rev-vdW-DF2 gives interstitial N beneath the Si-terminated (011) surface of MnP-type RhSi (axes b < a < c, the most weakly bound atom of an adsorbed layer of 10.1 N atoms/nm² (8 per cell), with the others left on the surface, most stable site 2.15 to 4.3 Å deep) (remark: a whole plane shifted sideways, so it may depend on the slab's size; metastable, as a structure with a displaced host atom lies lower) a N vib. freq. (fixed host, min. of 3 modes) of 489 cm^-1, a median of the three nitrogen vibration frequencies in the rigid-lattice approximation of 621 cm^-1 and a highest of the three N normal-mode frequencies in a rigid host of 665 cm^-1.